Simulation summary

| Compound | Space group | Case | Theory | Result |
|---|---|---|---|---|
| Cu1 Ru1 Zr4 | #65 | (100) plane strained biaxially by +0.5% | DFT (PBEsol) | density of states within about 0.2 eV of the Fermi level 0.638 states/eV per atom; energy relative to the unstrained cell 0.559 meV/atom; mean in-plane stress, positive in tension 0.963 GPa |
| Hg1 Pb2 Te4 Zn1 | #12 | in the HgSn2ZnTe4 lattice | r2SCAN+rVV10 | density of states within about 0.2 eV of the Fermi level 0.265 states/eV per atom |
| Hf3VN4 | P-6m2 | on the lattice of Hf3NbN4 | r2SCAN+SOC | density of states within about 0.2 eV of the Fermi level 0.503 states/eV per atom |
| Au2 Si2 Y1 | #139 | - | PBEsol+SOC | density of states within about 0.2 eV of the Fermi level 0.239 states/eV per atom |
| P2 Ta1 V1 | #44 | - | LDA+SOC | density of states within about 0.2 eV of the Fermi level 0.224 states/eV per atom; mean Fermi velocity 2.452 10⁵ m/s |
| Pt1 Te1 | #166 | (0001) plane strained biaxially by +1.6% | HISS | density of states within about 0.2 eV of the Fermi level 0.370 states/eV per atom; mean Fermi velocity 9.631 10⁵ m/s |
| Ag1 Ba1 Ga1 Zn2 | #44 | P = 2 GPa | AM05 | density of states within about 0.2 eV of the Fermi level 0.493 states/eV per atom |
| Ga3PSb2 | P3m1 | +1.5% shear strain between [0001] and [11-20] | r2SCAN meta-GGA | density of states within about 0.2 eV of the Fermi level 0.030 states/eV per atom; energy relative to the unstrained cell 0.631 meV/atom; shear stress 0.520 GPa |
| Ca3 Mg1 | #221 | - | DFT (PBEsol) | density of states within about 0.2 eV of the Fermi level 1.231 states/eV per atom; mean Fermi velocity 3.108 10⁵ m/s |
| TiCo2Ga | Fm-3m | +3% biaxial strain in the (001) plane | DFT-LDA | density of states within about 0.2 eV of the Fermi level 0.823 states/eV per atom; mean Fermi velocity 2.453 10⁵ m/s; spin polarisation near the Fermi level -0.66 %; largest spin moment on one atom 0.138 μB |
| In1 Pd1 Pt1 Sc1 | #216 | (111) plane strained biaxially by -2.4% | r2SCAN+SOC | density of states within about 0.2 eV of the Fermi level 0.445 states/eV per atom; mean Fermi velocity 6.820 10⁵ m/s; energy relative to the unstrained cell 17.11 meV/atom; mean in-plane stress, positive in tension -6.662 GPa |
| In2 Pd1 | #140 | (100) plane strained biaxially by +1.6% | r2SCAN meta-GGA | density of states within about 0.2 eV of the Fermi level 0.366 states/eV per atom; mean in-plane stress, positive in tension 1.183 GPa |
| HfZrPd4 | F-43m | - | DFT-LDA | density of states within about 0.2 eV of the Fermi level 0.965 states/eV per atom |
| Al2 Co3 Cu1 | #99 | +3% biaxial (001) strain at constant perpendicular cell length | DFT-LDA | density of states within about 0.2 eV of the Fermi level 0.778 states/eV per atom; spin polarisation near the Fermi level -32.88 %; largest spin moment on one atom 1.325 μB |
| Ni1 Ti2 Zr1 | #123 | in the Ti2NbNi lattice | vdW-DF-cx | density of states within about 0.2 eV of the Fermi level 1.010 states/eV per atom; mean Fermi velocity 2.883 10⁵ m/s |
| Ge1 Ti2 | #140 | - | vdW-DF2 | density of states within about 0.2 eV of the Fermi level 0.621 states/eV per atom; energy relative to the P-62m structure 77.37 meV/atom |
| CdGeN2 | R-3m | - | r2SCAN meta-GGA | density of states within about 0.2 eV of the Fermi level 0.139 states/eV per atom |
| As1 Os1 Pd1 | #216 | - | r2SCAN+rVV10 | density of states within about 0.2 eV of the Fermi level 0.394 states/eV per atom; mean Fermi velocity 7.830 10⁵ m/s |
| C1 Ti1 V2 | #63 | - | DFT (PBEsol) | density of states within about 0.2 eV of the Fermi level 0.731 states/eV per atom; shear modulus (Hill average) 123.4 GPa; Young's modulus (Hill average) 314.1 GPa; Poisson's ratio (Hill average) 0.273; longitudinal speed of sound in a polycrystal 8.114 km/s; transverse speed of sound in a polycrystal 4.537 km/s |
| C4 Hf1 Nb1 Ta2 | #25 | - | r2SCAN+SOC | density of states within about 0.2 eV of the Fermi level 0.309 states/eV per atom |
| Mg1 Ni2 Zr1 | #225 | +2.25% shear deformation between [001] and [110] | vdW-DF2 | density of states within about 0.2 eV of the Fermi level 0.746 states/eV per atom; mean Fermi velocity 4.342 10⁵ m/s; energy relative to the unstrained cell 1.503 meV/atom; shear stress 1.251 GPa |
| InGa2AsSb2 | P3m1 | -4.5% biaxial strain in the (10-10) plane | DFT (PBEsol) | density of states within about 0.2 eV of the Fermi level 0.088 states/eV per atom; energy relative to the unstrained cell 37.19 meV/atom; mean in-plane stress, positive in tension -4.658 GPa |
| Cu2 In1 Sn4 | #166 | (11-20) plane strained biaxially by +1% | optB86b-vdW | density of states within about 0.2 eV of the Fermi level 0.405 states/eV per atom |
| Ru2 Sn1 Zr1 | #225 | - | DFT (PBEsol) | density of states within about 0.2 eV of the Fermi level 0.111 states/eV per atom |